Simulation summary

O3-NaVS2 (space group R-3m)
functional: r2SCAN+rVV10
remark: the magnetic order is undecided
total magnetic moment per atom: 0.50 μB per atom